transition-state theory on rev-vdW-DF2//r2SCAN+rVV10 (no better than guessing on published processes) predicts that the initial uptake of dicarbonyl(methylcyclopentadienyl)(nitrosyl)molybdenum after the inhibitor acetylacetone (enol) (100 Pa; a layer with a one-molecule gap in each cell wherever it stays) on clean Mo(110) vs. amorphous SiO₂ with 4.1 OH/nm² (precursor partial pressure 10 Pa) (remark: this method missed its lab check on sticking probabilities; first steps on ideal surfaces, not a film's selectivity; one patch of a glass that a learned potential made; the slab has a lower form; this approach missed its lab check on selectivity; uptake on Mo(110) may be too high) has a log10 of the uptake rate on Mo(110) over that on SiO2 (150 °C) of 15.3, a log10 of the uptake rate on Mo(110) over that on SiO2 (250 °C) of 13.4 and a log10 of the uptake rate on Mo(110) over that on SiO2 (350 °C) of 12.0.